Formula  Symmetry  Case  Method  Remark  Result
wurtzite AlN  P63mc  Sc on Al's site next to a vacancy of N  HSE06 hybrid DFT  at or just beyond a band edge in HSE06  triple acceptor level (3-/2-) above E_v 5.70 eV; triple acceptor level (3-/2-) below E_c -0.10 eV
Ba2LaBiO6  C2/m  Sn_Bi  HSE06 hybrid DFT  -  transition level (-/+) above E_v 1.09 eV; transition level (-/+) below E_c 2.40 eV
YZnPO  R-3m  V_Zn  r²SCAN with HSE06 band edges  -  acceptor level (-/0) above E_v 0.02 eV; acceptor level (-/0) below E_c 2.02 eV; double acceptor level (2-/-) above E_v 0.09 eV; double acceptor level (2-/-) below E_c 1.95 eV
Zn4BeS5  I-4m2  Li on Zn's site, site 4e at 0 0 0.2  r²SCAN with HSE06 band edges  further charges may be stable  acceptor level (-/0) above E_v 0.30 eV; acceptor level (-/0) below E_c 3.45 eV